{"formula": "near-interface Sn_Ga plus H in an a-Al2O3/a-InGa3Zn2O8 stack", "case": "at a depth of 6.3 Å in amorphous InGa3Zn2O8 from interface 1", "xc": "TASK", "remark": "one site in one model; one charge is only metastable; includes a wider rearrangement of the stack; its depth differs with its charge; the same calculation in HSE06 missed its lab check", "thermodynamic transition level ε(+2/+1) relative to the valence band maximum of amorphous InGa3Zn2O8 [eV]": 3.97}
{"formula": "wz-ZnO with V_O at the 180° DW on (21-30)", "case": "stepped IDB* (a kink each 2½ cells), propagating through movement of those kinks, net defect charge +2, one defect in each 89 Å² of wall", "xc": "PBEsol on r2SCAN+rVV10 geometries", "remark": "not checked against measurements; uncorrected for its images' field, which can attract the wall", "domain-wall step barrier through the defect, easier direction [eV]": 0.165, "migration barrier for the domain-wall step through the defect, harder direction [eV]": 0.168, "overall activation energy for the domain wall to cross the defect, easier direction [eV]": 0.716, "overall activation energy for the domain wall to cross the defect, harder direction [eV]": 0.782}
{"formula": "Si(100)-(2×1), with one NH2 and one H on each dimer, and every NH2 on the same side of the row", "case": "surface Si atom (bonded to H and 2 Si, and to C of the adsorbate; 1.6 Å below the adsorbate-free surface's top heavy atom) beside reacted acetylacetone (enol) (inserted into a surface Si-Si bond), coverage 0.85 per nm²", "xc": "r2SCAN on r2SCAN+rVV10 geometries", "remark": "other products may be lower", "initial-state Bader charge of Si (no core hole) [e]": 1.24, "Bader charge on Si in the core-hole state, including the charge of the hole [e]": -0.06}
{"formula": "single W atom on freestanding pristine monolayer MoTe2 in the 1H phase", "xc": "rev-vdW-DF2 on r2SCAN+rVV10 geometries", "remark": "not checked against measurements; a trap on the path costs more to leave; assumes that the spin changes freely", "out-of-plane migration barrier through the layer from the landing site [eV]": 0.12}
{"formula": "the gas-phase dissociative electron attachment e⁻ + SiH3(NC4H8) → SiH2(NC4H8)⁻ + H", "case": "ligand: pyrrolidino", "xc": "PBE0-D3(BJ)//ωB97X-D3(BJ)", "remark": "not checked against measurements", "thermodynamic threshold energy at 0 K [eV]": 2.54}
{"formula": "pair of neutral Nb and Ta atoms in vacuum", "case": "lowest state identified, atoms colliding head-on, vs. initial relative kinetic energy", "xc": "scalar-relativistic LDA", "remark": "not checked against measurements", "classical turning point at 300 eV [Å]": 0.929, "classical turning point at 1000 eV [Å]": 0.701, "classical turning point at 3000 eV [Å]": 0.518}
{"formula": "4H-carborundum", "case": "Ga-C pair (Ga_Si–C_i), 4H polytype, charge -1, Cs symmetry, local vibrational mode: the highest of 2, mainly a stretch of C-C", "xc": "RPBE at r2SCAN's lattice", "harmonic frequency [cm^-1]": 1538}
{"formula": "reaction Ru(EtCp)(dmpd)* → Ru(dmpd)* + (EtCp)* on Ru(0001) precovered with 0.6 dmpd per nm²", "case": "1.59 nm² cell, dmpd: 2,4-dimethylpentadienyl", "xc": "harmonic transition-state theory on rev-vdW-DF2", "remark": "this method missed its lab check on clean surfaces' barriers; any barrier to entering the layer is left out; DFT didn't follow the whole path; the saddle is mainly another motion than the bond's breaking; may be too fast, as any rise to the separated fragments isn't counted", "log10 of the reactive sticking coefficient at 300 °C, neglecting site blocking by the layer": -3.8}